DFT results

* O vacancy with 2 added H atoms near the amorphous Al2O3/amorphous InGaZnO4 interface, within non-crystalline Al2O3, 1.2 Å from interface no. 1: TASK (remark: one site in one model; one charge is only metastable; the passivant doesn't stay bonded at the defect; includes a wider rearrangement of the stack; its depth differs with its charge; the same calculation in HSE06 missed its lab check) (+2/0) charge transition level above the VBM of amorphous InGaZnO4 3.20 eV
* interstitial H near the interface of amorphous SiO2 on amorphous InGaZnO4, 5.7 Å into the amorphous SiO2 from interface 1, bonded to 1 O at charge +1, bonded to 1 Si at charge -1: TASK (remark: one site in one model; one charge is only metastable; includes a wider rearrangement of the stack; its depth differs with its charge; the same calculation in HSE06 missed its lab check) (+1/-1) charge transition level above the VBM of amorphous InGaZnO4 2.79 eV